Computed values

Compound, System, Theory, Remark, ²H quadrupole coupling constant C_Q [MHz], Asymmetry parameter of the nuclear quadrupole interaction
a-In₂O₃, "H atom (of a hydroxyl; nearest O at 0.995 and 1.71 Å; its O has In at 2.17 Å (which has 6 O), In at 2.35 Å (6 O)) at interstitial H (charge +1; as a hydroxyl; nearest metals In at 2.4 Å, In at 2.4 Å, In at 2.8 Å, In at 2.9 Å and In at 3.3 Å)", HSE06 on r2SCAN geometries, "such values missed their lab check, which had only other elements; a learned potential made the glass", 0.206, 0.09
low-density amorphous InGaZnO₄ (4.75 g/cm³), "H atom (neighbours Ga at 1.60 Å (which has 3 O), Zn at 2.05 Å (4 O); nearest O at 2.78 and 2.83 Å) at interstitial H (charge -1; as H on metal; nearest metals Ga at 1.6 Å, Zn at 2.1 Å, Ga at 3.2 Å, Zn at 3.4 Å and In at 3.7 Å)", r2SCAN meta-GGA, "such values missed their lab check, which had only other elements; a learned potential made the glass; usually not the lowest form at this charge", 0.065, 0.22
"In-Ga-Zn oxide (amorphous, 2:1:2 metal atomic ratio)", "H atom (of a hydroxyl; nearest O at 0.979 and 1.67 Å; its O has Zn at 1.94 Å (which has 4 O), In at 2.06 Å (5 O)) at interstitial H (charge +1; as a hydroxyl; nearest metals Zn at 2.5 Å, Zn at 2.5 Å, Zn at 2.5 Å, In at 2.6 Å and In at 2.7 Å)", LAK on r2SCAN geometries, "such values missed their lab check, which had only other elements; a learned potential made the glass; the structure isn't a minimum in HSE06", 0.240, 0.05
"In-Ga-Zn oxide (amorphous, 1:4:1 metal atomic ratio)", "H atom (neighbours Ga at 1.56 Å (which has 3 O); nearest O at 2.40 and 2.61 Å) at interstitial H (charge -1; as H on metal; nearest metals Ga at 1.6 Å, Ga at 2.5 Å, In at 2.7 Å, Ga at 2.9 Å and Ga at 3.4 Å)", r2SCAN meta-GGA, "such values missed their lab check, which had only other elements; a learned potential made the glass; usually not the lowest form at this charge", 0.080, 0.07
amorphous In-Ga-O with In:Ga = 1:2, "H atom (neighbours Ga at 1.56 Å (which has 3 O), Ga at 1.91 Å (4 O); nearest O at 2.39 and 2.49 Å; H at 2.23 Å) at an O vacancy holding two H (charge 0; as two H on metals; the missing O was bonded to 4 Ga; nearest metals Ga at 1.6 Å, Ga at 2.1 Å, Ga at 2.3 Å, Ga at 2.3 Å and Ga at 3.2 Å)", LAK on r2SCAN geometries, "such values missed their lab check, which had only other elements; a learned potential made the glass", 0.101, 0.14
amorphous In-Ga-Zn oxide (In:Ga:Zn = 1:1:4), "H atom (neighbours Ga at 1.56 Å (which has 3 O); nearest O at 2.71 and 2.82 Å) at an O vacancy holding one H (charge -1; as H on metal; the missing O was bonded to 1 Ga and 3 Zn; nearest metals Ga at 1.7 Å, Zn at 2.0 Å, Zn at 2.5 Å, Zn at 2.6 Å and Zn at 3.3 Å)", HSE06 on r2SCAN geometries, "such values missed their lab check, which had only other elements; a learned potential made the glass; it may ionize in a larger cell; metals trap two of the electrons, and in HSE06 such forms are almost never as stable as charge +1; includes a lasting rearrangement of the glass", 0.077, 0.10
amorphous In-Zn-O with In:Zn = 5:1, "H atom (of a hydroxyl; nearest O at 1.002 and 1.72 Å; its O has In at 2.10 Å (which has 4 O), In at 2.29 Å (6 O), In at 2.38 Å (6 O)) at interstitial H (charge +1; as a hydroxyl; nearest metals In at 2.5 Å, In at 2.7 Å, In at 2.8 Å, In at 2.8 Å and In at 2.9 Å)", HSE06 on r2SCAN geometries, "such values missed their lab check, which had only other elements; a learned potential made the glass", 0.191, 0.04
"In-Ga-Zn oxide (amorphous, 2:1:1 metal atomic ratio)", "H atom (of a hydroxyl; nearest O at 1.005 and 1.66 Å; its O has Ga at 1.89 Å (which has 4 O), Zn at 2.04 Å (5 O)) at interstitial H (charge +1; as a hydroxyl; nearest metals Zn at 2.3 Å, Ga at 2.4 Å, Zn at 2.9 Å, Zn at 3.0 Å and In at 3.0 Å)", LAK on r2SCAN geometries, "such values missed their lab check, which had only other elements; a learned potential made the glass; the structure isn't a minimum in HSE06", 0.182, 0.07